{"formula": "hexagonal Ti₂GeN (10-12)", "sg": "P6₃/mmc, no. 194", "xc": "r2SCAN", "electron work function [eV]": 3.59}
{"formula": "tetragonal CaB₂C₂ (001)", "sg": "I4/mcm, no. 140", "xc": "r²SCAN+rVV10", "electron work function [eV]": 1.72}
{"formula": "MnFe", "sg": "Pmma", "case": "(102) surface", "xc": "r2SCAN", "electron work function [eV]": 4.28}
{"formula": "tetragonal ZrCuSiAs (103)", "sg": "P4/nmm, no. 129", "xc": "r2SCAN", "electron work function [eV]": 4.25}